First-principles data

According to MACE-MPA-0 (machine-learned potential), Y4Te3Se3S (C2, No. 5) has an ω_max(Γ) of the simulation cell of 243.3 cm^-1.

According to DFT (PBEsol), Li3NbO4 (I4/mmm) (-1.5% biaxial strain in the (110) plane) has a strain energy per atom of 2.971 meV/atom and a mean in-plane stress (negative in compression) of -3.663 GPa.

At the DFT (PBEsol) level, TaNb2WO6 (R3, No. 146) shows an electronic density of states near the Fermi level (within about 0.4 eV) of 0.579 states/eV per atom and an ω_max(Γ) of the simulation cell of 604.8 cm^-1.

At the EAM (force field) level, AlZr (P4/nmm, No. 129) (remark: doubtful: it relaxed to a cell whose proportions differ from the given one's by over 8%) shows an average volume per atom of 20.6 Å³ per atom.